{"formula": "Co2 Ir1 Ni4 Pt1 Si8", "sg": "Pm, #6", "xc": "DFT-PBE", "calculated band gap [eV]": 0.00}
{"formula": "ordered Ge0.1Si0.9", "sg": "Imm2, #44", "case": "Va_Si^× (site 5 of 5), 30-atom supercell", "xc": "DFT-PBEsol", "mean outward NN displacement Δr around the defect [Å]": -0.323, "largest atomic shift in the host crystal [Å]": 0.386}
{"formula": "ordered Zr0.5Ti0.5Te2", "sg": "P2/m, #10", "case": "nanosheet, 3 ML", "xc": "DFT (LDA)", "work function φ [eV]": 5.13}
{"formula": "Al1 C1 Nb1 Ti1(11-20)", "sg": "P63mc, #186", "case": "4.6 Å thin film", "xc": "DFT-PBE", "work function φ [eV]": 3.72}
{"formula": "SnCd2F6", "sg": "I4/mmm", "case": "(100) surface, 4.0 Å film", "xc": "HSE06@PBE", "electron affinity [eV]": 3.85}
{"formula": "alpha-trisilicon tetranitride", "sg": "P31c, #159", "case": "Va_Si^× (site 2 of 2), 28-atom supercell", "xc": "DFT (LDA)", "net spin magnetic moment per cell [μ_B]": 4, "largest on-site spin moment [μ_B]": 0.906}
{"formula": "PtPdSe2S2", "sg": "P21", "case": "neutral Se vacancy (site 1 of 2), 24-atom cell, from the pure elements", "xc": "rev-vdW-DF2", "energy of formation [eV]": 2.44}
{"formula": "trirutile magnesium antimonate", "case": "F_O (site 1 of 2), 1-in-24 replacement", "xc": "DFT-PBEsol", "energy of substitution [eV]": -0.03}